DFT results

## a-InGaZnO (In:Ga:Zn = 3:1:1), In atom (bonded to 6 O; 2.67 Å from the defect) at interstitial H (charge -1; as a hydroxyl; nearest metals Ga at 2.5 Å, In at 2.7 Å, Ga at 2.7 Å, In at 2.9 Å and Ga at 3.1 Å)
r2SCAN results
remark: not checked against measurements; a learned potential made the glass; it may ionize in a larger cell; metals trap two of the electrons, and in HSE06 such forms are almost never as stable as charge +1; includes a lasting rearrangement of the glass; without the cell's charged background, about 0.2 eV higher per unit of positive charge; with the core hole its sign may differ
initial-state In 1s binding-energy shift (relative to its element's mean in the defect-free film): -0.14 eV
initial-state In 1s binding-energy shift (relative to the same atom without the defect): 0.09 eV

## F-covered bixbyite In2O3(111) with 3.4 F atoms per nm², top In atom (originally bonded to 3 O and 3 F) carrying 3 NH2 (the surface has 3 F fewer), in-plane supercell area: 1.78 nm2
r2SCAN+rVV10 results
Bader charge of the In atom: 1.89 e
total Bader charge of the ligands: -1.62 e
outward displacement of the In atom: 0.27 Å
length of the In atom's shortest bond to the surface: 2.19 Å
number of the In atom's remaining bonds to the surface: 3

## gaseous CuCl(NCMe), name: (acetonitrile)chlorocopper
r2SCAN-D4//ωB97X-D3(BJ) results
remark: not checked against measurements; the ion may have a lower form
adiabatic electron affinity (the anion is rearranged): 0.63 eV

## one nitrogen atom introduced into the amorphous Ta50N32O18 structure, one simulation cell, highest-energy saddle on the lowest-barrier system-spanning path, near neighbours Ta 1.95, 1.96, 2.02, 2.15 Å, without ZPE
PBEsol on rescaled r2SCAN geometries results
remark: not checked against measurements; exchange with the host's own atoms wasn't searched, and may be easier; for H in metallic glasses such barriers are mostly above the measured ones; a learned potential made the glass
activation energy of permeation (per atom, from N2 gas): 0.54 eV

## aqueous conversion of [Ba(C3H2O4)(OH)(H2O)5]⁻ (distorted capped trigonal prismatic, singlet, ligand bound by 1 carboxyl O) to [Ba(C3H2O4)(OH)(H2O)4]⁻ (capped octahedral, singlet, ligand bound by 2 carboxyl O), balanced by liquid water; ligand, in any protonation state: malonate
PBE0-D3(BJ)/SMD//B3LYP-D4 with no outer waters results
remark: not checked against measurements
standard Gibbs energy change at 25 °C: -7.7 kJ/mol

## titanium disilicide (TiSi2) (space group Cmcm), one He atom captured by the Si monovacancy, energetically most favorable Si site
r2SCAN+rVV10 on rescaled r2SCAN geometries results
remark: not checked against measurements
log10 of the vacancies per host atom needed to trap half of the He (100 °C): -33.7
log10 of the vacancies per host atom needed to trap half of the He (400 °C): -19.2
log10 of the vacancies per host atom needed to trap half of the He (800 °C): -12.5

## gallium nitride (GaN), N–Mn complex (N_{i}–Mn_{Ga}), charge 0, spin 5/2, about C1 symmetry, nucleus: Ga with 4 N at 1.92 to 1.96 Å, 3.13 Å from the atom with the most spin
PBEsol on HSE06 geometries results
remark: a state with opposed spins is lower; not HSE06's ground state; the isotropic part lacks core polarization
isotropic ⁶⁹Ga hyperfine coupling a: 15.0 MHz
axial ⁶⁹Ga hyperfine coupling b (A∥ = a + 2b): 0.83 MHz

## wurtzite AlN (space group P63mc), B on Al's site next to O on N's site, charge 0, spin 1/2, about Cs symmetry, nucleus: Al with 4 N at 1.87 to 1.92 Å, 3.09 Å from the atom with the most spin, mean of 2 alike
r2SCAN on HSE06 geometries results
remark: the sign means little, as η is near 1
quadrupole coupling eQVzz/h of ²⁷Al: -2.31 MHz

## HCHO* → CH2* + O* on Mo(110) already carrying 8.9 × 10¹⁴ Cl adatoms/cm², periodic surface cell of 1.12 square nanometres
rev-vdW-DF2 results
remark: not checked against measurements; the layer rearranges into a higher form than its reference, and a lower one may exist
reaction energy (each species adsorbed separately): -1.38 eV

## amorphous In-Ga oxide (In:Ga = 1:1), O atom (bonded to 3 Ga at 1.82 to 2.10 Å), defect-free, quenched sample 6
LAK on r2SCAN geometries results
remark: such values missed their lab check; a learned potential made the glass
quadrupole coupling C_Q of ¹⁷O: 4.82 MHz

## diffusion of the pair of substitutional P and a vacancy on Si sites along the Σ5 (310)[001] symmetric tilt grain boundary in fluorite CoSi2
PBEsol results
remark: not checked against measurements
segregation energy from the same defect in bulk CoSi2 (negative if bound): -1.74 eV

## reaction Cu(hfac)2* → Cu(CF3C(O)CC(CF3)O)(hfac)* + H* on Al/Cu-terminated θ-CuAl2(101), hfac: hexafluoroacetylacetonate
rev-vdW-DF2 results
remark: this method missed its lab check; a bond is so stretched that an adsorbate may be little more than its pieces; the surface itself rearranges; the barrier may be far too high, as the path may not begin at the reactant's lowest pose; it probably has a faster way to split
activation barrier from the adsorbed reactant: 1.50 eV

## 4H-silicon carbide, Ti–Ge complex (Ti_{Si}–Ge_{Si}), Si(h) and Si(k) sites, total magnetization 0 μ_B (q = 0) and 1 μ_B (q = -1)
HSE06 results
remark: the pair isn't bound at some charges; such barriers missed their lab check, and real ones can be far lower
classical capture barrier from the configuration-coordinate curves (electron capture at charge 0): 0.04 eV
Marcus capture barrier (electron capture at charge 0): 0.04 eV

## rearranged form of bare β-Si3N4(0001), after replacing 2.7 N per nm² by 3 Br each, reaction N(surface) + 3/2 Br2(g) → 3 Br(surface) + 1/2 N2(g), 1.50 nm² cell
RPBE//r2SCAN+rVV10 results
remark: not checked against measurements; a rebuilt layer, which a real surface needn't reach; its edge-sharing tetrahedra may be unusually reactive
mean reaction energy (from zero up to this coverage): -4.17 eV

## Si(100)(2×1) with 0.5 ML NH2 and 0.5 ML H paired on each dimer, with NH2 confined to one side of the row, O atom (bonded to 2 Si of the surface) of reacted N2O (split into N2 (with no bond to the surface) and O (on Si)), surface concentration Γ = 0.85 nm⁻²
PBEsol ΔSCF on r2SCAN+rVV10 geometries results
remark: not checked against measurements; other products may be lower
core-level O 1s binding-energy shift (relative to O bonded to N in gaseous N2O): -6.40 eV

## (101) surface of α-cristobalite SiO2 with 4.9 Q³ silanols/nm², band of the antisymmetric Ge-O stretch of OH bonded to Ge (one mode per cell) at the reacting site before the step Ge-O-H* + Hf(NMe2)4 → Ge-O-Hf(NMe2)3* + HNMe2 (earlier: GeCl4 binds at O-H and loses Cl as HCl, then H2O replaces the grafted group's Cl with OH, releasing HCl (three times)), slab model with a cell area of 1.6 nm²
r2SCAN+rVV10 results
remark: such values missed their lab check in r2SCAN+rVV10
harmonic wavenumber: 772 cm-1
harmonic wavenumber with D in place of H: 763 cm-1

## ZnEt2 adsorbed on fluorinated anatase TiO2(001), with 4.7 terminal F per nm², molecularly adsorbed at 0.78 per nm²
r2SCAN+rVV10 results
remark: the real surface's reconstruction is left out
net Bader charge on the adsorbate: 0.28 e
vacuum level shift on adsorption: -0.82 eV

## gas-phase oxygen atom transfer (OAT) reaction of RhCl(PF3)2 with N2O forming RhOCl(PF3)2 and N2
PBE0-D3(BJ)//ωB97X-D3(BJ) results
remark: the same calculation in ωB97M-V missed its lab check on activation energies; a lower saddle may exist; part of the path wasn't followed, so the barrier may be higher; a far lower saddle may exist
transition-state enthalpy at 298 K (relative to the separated reactants, triplet path): 159.6 kJ/mol

## amorphous InGaZnO4 with a surface OH density of 6.9 nm⁻², O atom (in C2H7O3Sn; bonded to H and Sn) of the adsorbed product of the step O-Sn(OMe)3* + H2O → O-Sn(OH)(OMe)2* + MeOH (earlier: Sn(OMe)4 monomer binds at O-H and loses OMe as MeOH), surface concentration Γ = 0.86 nm⁻²
r2SCAN+rVV10 results
remark: one small patch, and a learned potential made the glass; the surface is metastable, as it has a lower form; the product may have lower forms
bond length O-H: 0.96 Å
bond length O-Sn: 1.95 Å
height above the adsorbate-free surface's top heavy atom: 2.7 Å

## normal Al-Sn bond close to the amorphous Al2O3/SnO(001) interface, 0.7 Å into the SnO from interface 1, total charge +1, reaction: Al-H-Sn → Al-Sn + H on a nearby anion
r2SCAN+rVV10 results
remark: one path at one site in one model; only H's modes are counted; not checked against measurements
zero-point correction to the forward barrier (with hydrogen): -0.078 eV
zero-point correction to the forward barrier (with deuterium): -0.055 eV
zero-point correction to the reverse barrier (with hydrogen): -0.169 eV
zero-point correction to the reverse barrier (with deuterium): -0.120 eV
zero-point correction to the reaction energy (with hydrogen): 0.091 eV
zero-point correction to the reaction energy (with deuterium): 0.064 eV

## silicon (amorphous, hydrogenated, 10 at.% H, cell formula H12Si108), reaction Si-Si + H2S → Si-SH + H-Si of one molecule with one Si-Si bond, at one 2.45 Å bond picked for a low product, with the attacked Si bonded to 1 H and 3 Si, and the leaving Si to 4 Si at angles of 109°, 119° and 122° to the bond
rev-vdW-DF2 on r2SCAN+rVV10 geometries results
remark: not checked against measurements; a learned potential made the glass; some cells of the glass have a lower form
energy of the molecule beside the bond before it reacts (relative to the free gas and the empty glass): -0.51 eV

## tantalum trialuminide (TaAl3) (space group I4/mmm), D0₂₂, shear (001)/[110], all other stress components relaxed
r2SCAN results
true shear stress (at 1.4% shear strain): 1.64 GPa
true shear stress (at 3.5% shear strain): 4.08 GPa
true shear stress (at 7% shear strain): 7.99 GPa
true shear stress (at 10.5% shear strain): 11.6 GPa
true shear stress (at 14% shear strain): 14.7 GPa
true shear stress (at 17.5% shear strain): 16.8 GPa

## a single Ni adatom on Cu(111) under 3% of biaxial tension
transition-state theory on PBEsol with r2SCAN+rVV10's prefactor results
remark: not checked against measurements; only a scale, as the barrier is under 3 kT
rate per path of hopping in the easiest direction (25 °C): 2.2e+11 s⁻¹
rate per path of hopping in the easiest direction (100 °C): 3.5e+11 s⁻¹
rate per path of hopping in the easiest direction (250 °C): 5.9e+11 s⁻¹
rate per path of hopping in the easiest direction (400 °C): 7.9e+11 s⁻¹

## reaction Co(acac)3(g) + 3/2 SiH3Cl(g) → CoSi(s) + 21/8 CH3CHCHC(CH3)O(g) + 1/2 SiHCl3(g) + 3/2 CO2(g) + 3/8 CO(g) + 2 H2(g), acac: acetylacetonate
ωB97M-V with measured sublimation enthalpies and rev-vdW-DF2's formation energy of the solid results
remark: this method missed its lab check
reaction enthalpy at 298 K: -0.15 eV